Calculated properties

crystal & space group & method & CIELAB lightness L* & CIE a* & b* & C* (CIELAB color) \\
\hline
orthorhombic Hf2RhPd5 & Pbam & DFT (r2SCAN) & 81 & -1 & -3 & 3 \\
orthorhombic La2Au3Ge & Pmm2 & DFT (r2SCAN) & 74 & 1 & 4 & 5 \\
CaNi2Ga2B & P4/mmm & DFT (r2SCAN) & 74 & -2 & 6 & 6 \\
cubic LaPt4Zn & F-43m & DFT (r2SCAN) & 78 & 0.00 & -3 & 3 \\
orthorhombic YIrSn2 & Cmcm & DFT (r2SCAN) & 76 & 3 & 4 & 5 \\
monoclinic CaMgAu4 & C2/m & DFT (r2SCAN) & 86 & -6 & 9 & 11 \\
rhombohedral Y8C3OSe3 & R-3m & DFT (r2SCAN) & 64 & -3 & 6 & 7 \\
hexagonal Ca3Pt2In3 & P-62m & DFT (r2SCAN) & 81 & 1 & 4 & 4 \\
monoclinic La4AuSeS2 & P2/m & r2SCAN+rVV10 & 63 & 20 & 26 & 33 \\
rhombohedral SrPb2As2 & R-3m & r2SCAN+rVV10 & 72 & 0.00 & -4 & 4 \\
cubic AgIn2 & Fm-3m & DFT (r2SCAN) & 94 & 0.00 & -1 & 1 \\
orthorhombic Sr2Ge3 & Cmcm & DFT (r2SCAN) & 68 & 8 & -2 & 9 \\
monoclinic La2Ru2Ga2C & C2/m & DFT (r2SCAN) & 74 & 0.00 & -1 & 1 \\
cubic GdYAgIn & F-43m & DFT (r2SCAN) & 75 & 1 & -3 & 4 \\
hexagonal VPd3 & P6_3/mmc & DFT (r2SCAN) & 83 & -2 & 2 & 3 \\
rhombohedral YSc3Al8 & R3m & DFT (r2SCAN) & 84 & -2 & 8 & 8 \\